formula; symmetry; case; method; remark; result
wurtzite AlN; -; Be_{Al}-Vac_{N} complex, net magnetization 0 μB (q = +2), 1 μB (q = +1); HISS; such values missed their lab check; "vertical emission energy for radiative electron capture at charge state +2 3.13 eV; vertical defect-to-conduction-band transition energy, initial charge +1 5.90 eV; vertical emission energy for radiative hole capture at charge state +1 0.71 eV; vertical hole photoionization energy of the defect in charge state +2 3.49 eV"
amorphous indium zinc oxide with an atomic In:Zn ratio of 2:1; -; "O atom (bonded to 3 In and 1 Zn; 3.86 Å from the defect) at an O vacancy with one H 3.8 Å away (charge -1; as H on metal; the missing O was bonded to 3 In and 1 Zn; the metals nearest to the vacant site are Zn at 1.8 Å, In at 1.8 Å, In at 2.2 Å, Zn at 2.9 Å and In at 3.2 Å)"; HSE06 on r2SCAN geometries; "such values missed their lab check; a learned potential made the glass; it may ionize in a larger cell; metals trap two of the electrons, and in HSE06 such forms are almost never as stable as charge +1"; nuclear quadrupole coupling constant C_Q of ¹⁷O -1.14 MHz
4H-SiC; -; As_{Si}-Cl_{C} complex, 4H polytype, charge -1, spin 1/2, on the hexagonal site of C and the hexagonal site of Si, about C1 symmetry, nucleus: As with 3 C at 1.91 Å and 3 Si at 2.52 to 2.53 Å, part of the defect, 4.18 Å from the atom with the most spin; DD-PBE0 on HSE06 geometries; the isotropic part lacks core polarization; "isotropic part of the ⁷⁵As hyperfine interaction -1.17 MHz; axial hyperfine interaction parameter b for ⁷⁵As (where A∥ = a + 2b) -0.03 MHz"
gaseous PN; -; name: phosphorus mononitride; G0W0@ωB97X-D3(BJ)//ωB97X-D3(BJ); -; "BE of occupied level 1 (levels counted from the highest, degeneracies grouped) 12.0 eV; BE of occupied level 2 (levels counted from the highest, degeneracies grouped) 12.3 eV; BE of occupied level 3 (levels counted from the highest, degeneracies grouped) 16.7 eV"
amorphous In-Ga-Zn-O (In:Ga:Zn = 5:1:6); -; "O atom (bonded to 2 In and 2 Zn; 3.39 Å from the defect) at an O vacancy (charge 0; the missing O was bonded to 1 In and 2 Zn; nearest metals In at 1.3 Å, Zn at 1.7 Å, Zn at 2.7 Å, Zn at 2.8 Å and Zn at 3.2 Å)"; DFT-r2SCAN; "such values missed their lab check; a learned potential made the glass; includes a lasting rearrangement of the glass"; "nuclear quadrupole coupling constant C_Q of ¹⁷O -2.89 MHz; electric-field-gradient (EFG) asymmetry η 0.54"
inward migration of H at the N-terminated (10-11) surface of ε-TaN; -; most weakly bound atom of a 9.5 atoms/nm² H adlayer (8 per cell), the rest remaining adsorbed, from its most stable subsurface site within 2.15 Å of the surface to its most stable site at a depth of 2.15–4.3 Å; BEEF-vdW on rescaled rev-vdW-DF2 geometries; "not checked against measurements; not the effective barrier, as the route passes a lower minimum that would trap the atom"; saddle-point energy relative to the initial site, ZPE not included 2.13 eV
ZrSi2; Cmcm, no. 63; Ar_{i}, preferred site, Ar(g) reference state; PBEsol on rescaled r2SCAN geometries; not checked against measurements; "solution energy without ZPE correction 8.12 eV; energy of solution corrected for zero-point vibrations using r2SCAN frequencies 8.16 eV"
initially bare MgO(100), with O replaced by 2 F at 0.7 per nm²; -; recoil ejection of F from the surface, individual trajectory of fluorine recoiling perpendicularly outward from 1.86 Å below the slab's highest atom, initial kinetic energy 15.3 eV, 5 F–Mg bonds to the surface, 0 K, 1.41 nm² cell; r2SCAN molecular dynamics; -; "normal kinetic energy of the F atom at 4.37 fs 14.19 eV; normal kinetic energy of the F atom at 9.06 fs 11.25 eV; normal kinetic energy of the F atom at 13.37 fs 8.80 eV; normal kinetic energy of the F atom at 19.73 fs 6.93 eV; normal kinetic energy of the F atom at 25.43 fs 5.78 eV; normal kinetic energy of the F atom at 32.48 fs 4.68 eV"
α-cristobalite SiO2(101) surface with 4.9 single silanol groups per nm²; -; "Al atom (in a molecule with no bond to the surface; bonded to 3 H and N) of intact adsorbed AlH3(NMe3), 0.61 nm⁻² coverage"; r2SCAN+rVV10; -; "smallest bonded Al–H distance 1.59 Å; maximum bond distance r_max(Al–H) 1.62 Å; Al–N bond length 1.99 Å; vertical distance above the highest heavy atom of the adsorbate-free surface 2.6 Å"
CoSi2; Fm-3m, no. 225; unsupported (110) film with a thickness of 1.13 nm, made, slab of 6 atomic layers, ordered H adlayer (5 atoms/nm²) on the top surface, 300 K, transport along [1-10], projected onto atomic spheres; DFT-r2SCAN; -; "relative contribution of adsorbed hydrogen to the ballistic conductance 0.3 %; proportion of the total ballistic conductance G_bal on the Co and Si atoms of plane 1 from the top 20.5 %; proportion of the total ballistic conductance G_bal on the Co and Si atoms of plane 2 from the top 14.8 %; proportion of the total ballistic conductance G_bal on the Co and Si atoms of plane 3 from the top 13.7 %; proportion of the total ballistic conductance G_bal on the Co and Si atoms of plane 4 from the top 14.3 %; proportion of the total ballistic conductance G_bal on the Co and Si atoms of plane 5 from the top 13.6 %"
polar Pca2₁ phase of Hf0.25Zr0.75O2 with 6.25 cat.% Ti; -; stress-free boundary conditions, one quasirandom Zr23Hf7Ti2O64 simulation cell, whole-cell polarization switching that swaps polar and spacer layers; DFT-PBEsol; "the same calculation in r2SCAN+rVV10 missed its lab check; another path to the same state is lower; real films switch at far lower fields"; "intrinsic Ec from the steepest slope of the path (forward) 13.3 MV/cm; backward-switching intrinsic Ec, from the steepest gradient of the energy–polarization path 13.5 MV/cm"
amorphous In-Ga-Zn-O (In:Ga:Zn = 2:3:1); -; O atom (bonded to 1 In and 2 Ga at 1.84 to 2.23 Å), quenched, defect-free, sample ID 6; DFT-r2SCAN; "such values missed their lab check; a learned potential made the glass"; "nuclear quadrupole coupling constant C_Q of ¹⁷O 5.47 MHz; electric-field-gradient (EFG) asymmetry η 0.65"
otherwise clean GaSb(110); -; reaction C2H5* → C2H5(g) (desorption of a radical) at a surface Ga atom, a neighbouring Sb bears nothing, 1.58 nm² cell; RPBE//r2SCAN+rVV10; not checked against measurements; energy of desorption 0.96 eV
clean GaN(10-10) surface; -; ordered monolayer of the phosphonic acid C8H19O3P (R-PO(OH)2 → RPO3H* + H*, R = octyl, H* on a surface anion); optB88-vdW on rev-vdW-DF2 geometries; "not checked against measurements; a small difference, which magnifies errors; at one density or more, protons moved, so the layer isn't quite the equation's product"; "incremental reaction energy per added molecule (2.43 → 3.04 nm⁻², negative if exothermic) -6.5 eV; incremental reaction energy per added molecule (3.04 → 4.06 nm⁻², negative if exothermic) -2.8 eV"
clean TiN(100); -; reaction GaEt3 → GaEt2* + Et* (dissociative adsorption), 1.16 nm² simulation cell; RPBE//r2SCAN+rVV10; "r2SCAN+rVV10 missed its lab check on barriers; a structure isn't fully relaxed; its electronic state is in doubt"; "activation barrier from the adsorbed state 0.77 eV; ETS − E(separated reactants) 1.22 eV; ΔE‡_rev 0.01 eV; overall barrier height, largest energy difference between any state and a later, higher one 1.22 eV"
hydroxylated α-Al2O3(1-102) (terminal OH: 4.1 per nm², bridging OH: 4.1 per nm²); -; ordered monolayer of the aminosilane C10H17NSi (O-H* + R-SiMe2(NMe2) → O-SiMe2R* + HNMe2, R = phenyl), packing density 2.05 molecules/nm², 1 per supercell; optB88-vdW on rev-vdW-DF2 geometries; "this kind of calculation missed its lab check; such changes were mostly too negative"; ΔΦ (vacuum level shift, no band bending) 0.03 eV
amorphous In-Ga-Zn oxide (In:Ga:Zn = 5:1:3); -; Ga atom (bonded to 5 O at 1.82 to 2.25 Å), defect-free, quenched sample 6; DFT-r2SCAN; "such values missed their lab check; a learned potential made the glass; the sign means little, as η is near 1"; "C_Q (e²qQ/h) of ⁷¹Ga -18.6 MHz; electric-field-gradient (EFG) asymmetry η 0.98"
amorphous indium gallium oxide with an atomic In:Ga ratio of 1:5; -; "O atom (bonded to 1 In and 2 Ga; 3.74 Å from the defect) at an O vacancy (charge 0; the missing O was bonded to 3 Ga; nearest metals Ga at 1.5 Å, Ga at 1.5 Å, Ga at 3.4 Å, Ga at 3.7 Å and Ga at 3.7 Å)"; HSE06 on r2SCAN geometries; "such values missed their lab check; a learned potential made the glass; includes a lasting rearrangement of the glass; the sign means little, as η is near 1"; nuclear quadrupole coupling constant C_Q of ¹⁷O 4.34 MHz
HfSe2 monolayer on a polar single-layer CuBiP2Se6 substrate; -; √3×√3 HfSe2 on the Cu-free side of the 1×1 polar layer, rotated 30°, polar layer strained to match and polarized away from the interface; rev-vdW-DF2; "not checked against measurements; sensitive to the choice of valence shells"; "layer-layer binding energy 18.91 meV/Å^2; interlayer separation measured between the facing planes of atoms 3.120 Å"
amorphous In-Ga-Zn-O (In:Ga:Zn = 10:1:1); -; "In atom (bonded to 5 O; 3.22 Å from the defect) at an O vacancy (charge 0; the missing O was bonded to 2 In and 1 Ga; nearest metals Ga at 1.5 Å, In at 1.6 Å, In at 2.3 Å, In at 3.2 Å and In at 3.5 Å)"; DFT-r2SCAN; "such values missed their lab check, which had only other elements; a learned potential made the glass"; "QCC C_Q for In-115 -284 MHz; electric-field-gradient (EFG) asymmetry η 0.24"
Y at the coincidence interface of Mo(110) with Al-terminated α-Al2O3(0001); -; one solute atom per 0.77 nm², matched at 11:4 surface cells, rotated by 7.1°, Al2O3 strained by 2.4% and -3.9%; DFT-r2SCAN; "not checked against measurements; an idealized interface, with no sites tried inside the Al2O3; the cell's two interfaces act on each other across the thin layer"; free-surface segregation energy of a solute from a substitutional site in bulk Mo to the Mo fracture surface (negative if bound) -3.49 eV
Al2Cu; I4/mcm, no. 140; random substitution of aluminum by indium, 6.2 defects per 100 lattice sites, i.e. 9% of the Al sublattice; r2SCAN on PBEsol geometries; -; "approx. Cu share of PDOS(EF) 49 %; approx. Al share of PDOS(EF) 37 %; approx. In share of PDOS(EF) 14 %"
the reaction N(CH3)2* → CH3NCH2* + H* on Al-terminated Al3Ti(110) precovered with 11.4 C per nm²; -; 1.4 nm² cell; RPBE//rev-vdW-DF2; "the surface itself rearranges; the barrier may be too high, as the path starts above the reactants' lowest state; may include a further rebuilding of the surface"; reverse Ea relative to isolated adsorbed products 0.57 eV
the reaction SiH2Cl2* → SiHCl2* + H* on Si-terminated Mo3Si(110) precovered with 14.8 F per nm²; -; 1.35 nm² cell; r2SCAN+rVV10//rev-vdW-DF2; "the same calculation in rev-vdW-DF2 missed its lab check on clean surfaces' barriers; the layer has a lower arrangement that the search missed; the surface itself rearranges; counts from the reactant's rearranged layer; may include a further rebuilding of the surface"; apparent activation energy relative to the gas-phase reactant 1.00 eV